Computed values

Calculations on the (110) Ti₃Mo₄ surface (C2/m) (4.2 Å thick) with DFT (PBE) yield a work function Φ of 4.32 eV. With HSE06 hybrid DFT, we obtain for a nanosheet of Pb₃Br₄Cl₂ (remark: doubtful: it includes the strain energy of another functional's geometry) an E_mix (reference: PbBr₂ and PbCl₂ sheets of the same type) of 0.589 meV per atom. Calculations on HZO (Pmmn) with r²SCAN+D3(BJ) yield an E_f of -3.78 eV per atom. Calculations on the (100) D023 hafnium trialuminide surface (5.9 Å thick) with DFT (PBE) (remark: doubtful: it includes the strain energy of another functional's geometry) yield a surface energy γ of 1.72 J/m^2. Calculations on In₂AlGaO₆ (Cm) with SevenNet-0 (machine-learned potential) yield an E_f of -1.92 eV per atom. With DFT (PBEsol), we obtain for the (101̄0) InGa₂P₃ surface (P6₃mc) (10.2 Å thick) a surface energy γ of 0.64 J/m^2. With DFT (PBE), we obtain for a (001) film of Ni3In2Sb2 (about 10 Å thick (on the ordered crystal's own axes)) (remark: doubtful) an electronic density of states near the Fermi level (within about 0.2 eV) of 0.644 states/eV per atom. With DFT-LDA, we obtain for the (112̄0) CdHgSTe surface (P3m1) (8.7 Å thick) a calculated Eg^dir of 1.035 eV. With PET-OMat-S (machine-learned potential), we obtain for the (112̄0) ZrTaC₂ surface (R3̄m) (6.4 Å thick) a surface energy γ of 3.00 J/m^2. With DFT-LDA, we obtain for the (010) Zr₂SiGe surface (P2₁/m) (7.7 Å thick) (remark: doubtful: it includes the strain energy of another functional's geometry) a surface energy γ of 1.97 J/m^2. Calculations on vanadium incorporated on the phosphorus sublattice in gallium phosphate (I4̄) (on 1 of 5 sublattice sites) with DFT (PBE) yield an a of 5.078 angstrom, a lattice parameter c of 7.609 angstrom, a doped-site bond distance d_avg, averaged over the 4 nearest neighbours of 1.718 angstrom and a ΔV/V (per-atom volumes) of 4.737 %. Calculations on the (111) surface of NaPb3 (Pm-3m) (16.8 Å film) with DFT (PBEsol) (remark: doubtful) yield an electronic density of states near the Fermi level (within about 0.2 eV) of 0.544 states/eV per atom. With DFT (PBE), we obtain for a neutral vacant sulfur site in a sheet of germanium monosulfide (32-atom supercell, Ge-rich conditions) an E_f of 1.57 eV. Calculations on a nanosheet of GeSb₂S₂Te₂ (R3m) (layer count 1) with SevenNet-0 (machine-learned potential) (remark: doubtful: it includes the strain energy of another functional's geometry) yield an E_f of -0.17 eV per atom. Calculations on the (110) surface of LiH (Fm-3m) (8.5 Å film) with DFT-LDA yield an EA of 1.64 eV. With DFT-LDA, we obtain for a neutral vacant nitrogen site in HfNbCN (R3m) (supercell size: 28 atoms) an electronic density of states near the Fermi level (within about 0.4 eV) of 0.353 states/eV per atom. With r2SCAN meta-GGA, we obtain for the (112̄0) SrCu₂Ga surface (R3̄m) (8.5 Å thick) (remark: doubtful: it includes the strain energy of another functional's geometry) a surface energy γ of 1.05 J/m^2. Calculations on HfTi₂NbN₄ (P3m1) with DFT (PBE) yield an a of 3.008 angstrom and a lattice parameter c of 10.65 angstrom. Calculations on the (001) β-cobalt surface (5.2 Å thick) with EAM (force field) yield a surface energy γ of 2.75 J/m^2. Experiment gives Co (Fm-3m) a mean surface energy of 2.282 J/m² (high temperature, near melting point). With PBE+D3, we obtain for Bi substituting for Sn in CdZnSnO4 (Pmma) (1 in 4) (remark: doubtful: it includes the strain energy of another functional's geometry) a substitution energy E_sub of 2.27 eV. Calculations on the (101̄0) MgAl surface (R3̄m) (4.4 Å thick) with DFT-LDA (remark: doubtful: it includes the strain energy of another functional's geometry) yield a surface energy γ of 1.00 J/m^2. Calculations on a neutral O vacancy (site 3 of 3) in θ-Al2O3 (C2/m) (30-atom cell) with HSE06@PBE yield a calculated maximum gap around the Fermi energy of 4.446 eV and a calculated electronic gap between occupied and empty levels of 4.446 eV. Experimentally, undoped Al2O3 (θ, C2/m) has a band gap of 7.4 eV. Calculations on Hg2AsI (R3m) with DFT (PBEsol) yield a softest optical mode frequency at q = 0 (negative if unstable) of 17.19 1/cm. Calculations on Ta2AsP (P-6m2) with r2SCAN meta-GGA yield a V/N of 16.6 Å^3/atom. With DFT (PBE), we obtain for the (110) CsCl-type RuZr surface (6.9 Å thick) a work function Φ of 3.92 eV. With DFT (PBE), we obtain for the (112̄0) CdHgTe₂ surface (P3m1) (11.7 Å thick) an ionisation energy of 5.19 eV. Calculations on the (001) RuCoGeSi surface (P2₁) (4.7 Å thick) with DFT-LDA yield an electronic density of states near the Fermi level (within about 0.2 eV) of 1.002 states/eV per atom, an electron spin polarization in an energy window around EF of -13.61 % and a largest on-site spin moment of 0.661 μ_B. With r2SCAN meta-GGA, we obtain for a sheet of TaPtS3Te (remark: doubtful) an electronic density of states near the Fermi level (within about 0.4 eV) of 0.418 states/eV per atom. With r2SCAN meta-GGA, we obtain for a thin (111)-oriented layer of NbZn₃ (t ≈ 9 Å, outermost Zn atoms replaced with Ir) an electronic density of states near the Fermi level (within about 0.2 eV) of 0.654 states/eV per atom. With r2SCAN meta-GGA, we obtain for Hf2Ti2NbC2N3 (Imm2) an E_f of -1.50 eV per atom. Calculations on the (101̄0) InGaS₃ surface (R32) (5.5 Å thick) with DFT (PBEsol) yield a surface energy γ of 0.18 J/m^2. With DFT-LDA, we obtain for the (100) BaZnAsF surface (P4/nmm) (4.2 Å thick) a calculated Eg^dir of 0.947 eV.